Calculated properties

1. RbK₅Si₁₂O₂₇ (P321): r2SCAN+rVV10 average volume per atom 17.0 Å³/atom
2. bismuth indium telluride (BiIn₃Te₄) (I4/mmm): r2SCAN+rVV10 bulk modulus 47 GPa
3. Zn19Hf20N40 (Cm): r²SCAN modulus of rigidity 85 GPa, modulus of elasticity in tension 222 GPa
4. Pt2CoGa (I4/mmm): r²SCAN mass density 15.44 g/cm³, decomposition energy (negative if stable) 0 meV per atom, atomization energy per atom 5.16 eV/atom, DOS at the Fermi level 0.25 per eV per atom
5. Ba₂BiV₂O₇(PO₄) (P2₁/c): r²SCAN electronic contribution to the dielectric constant from r2SCAN 3.78
6. magnesium cadmium arsenide (Mg₂CdAs₂) (P6₃mc), no spin: r²SCAN average volume per atom 24.4 Å³/atom
7. Ti5WAlSnO (Pmn21), (001) surface: PBEsol surface energy per unit area 2.54 J m⁻²
8. indium(III) selenide (P31m): r2SCAN+rVV10 layer exfoliation energy 30.9 meV Å⁻², exfoliation energy E_exf (dispersion term omitted) 16.1 meV Å⁻²
9. cadmium diarsenide (I4₁22): DD-r2SCANH with spin-orbit coupling computed electronic band gap 0.98 eV [lab value: band gap = 1.0 eV (298 K)]
10. YHfIr₂ intermetallic (Fm-3m): r²SCAN average volume per atom 18.6 Å³/atom
11. YHg₂ intermetallic (P6/mmm): r²SCAN mass density 11.38 g/cm³, decomposition energy (negative if stable) 8 meV per atom, atomization energy per atom 2.18 eV/atom, DOS at the Fermi level 0.52 per eV per atom
12. Ba3SiO (Pnma): r2SCAN+rVV10 average volume per atom 31.2 Å³/atom